* antiperovskite Sc3PbB: r2SCAN absorption of a small sphere in water (400 to 700 nm) 12 μm²/μm³, absorption of a small sphere in water (700 to 1350 nm) 3.5 μm²/μm³
* SnGe2Te2Se (Cmc2_1): r2SCAN+rVV10 shifted to the HSE06 gap refractive index at long wavelengths 3.66, electronic permittivity 13.4, refractive index at 589 nm 4.76, birefringence at long wavelengths 1.660, birefringence at 589 nm 3.441, onset of direct absorption at 1 per μm 1.45 eV
* CaLaRu2Ge2 (P4mm): r2SCAN volume 21.4 Å³ per atom
* Ti2OF5 (P3_221): r2SCAN+U mean Bader basin volume (Ti) 7.4 Å³, mean Bader basin volume (O) 16.8 Å³, mean Bader basin volume (F) 15.1 Å³
* Cs2RbIrO6 (Fm-3m): r2SCAN electron density of states mass 2.8 m_e, effective density of conduction states at 300 K 1.2e+20 per cm³, distance to the next conduction band 0.31 eV, hole mass 9.5 m_e, hole density of states mass 23 m_e, effective density of valence states at 300 K 2.8e+21 per cm³
* Fe3Co4 (Cm): r2SCAN mean Bader basin volume (Fe) 11.0 Å³, mean Bader basin volume (Co) 11.5 Å³
* Eu2Ni2Al3 (C2/m): r2SCAN site moments (Eu) 6.76 μB
* MgFeF4 (C2/c): r2SCAN+U field gradient Vzz (Mg) -0.93 ×10²¹ V/m², field gradient's asymmetry (Mg) 0.21, quadrupole coupling size (Mg) 4.48 MHz, highest NQR line (Mg) 1.33 MHz, field gradient Vzz (Fe) 17.5 ×10²¹ V/m², field gradient's asymmetry (Fe) 0.23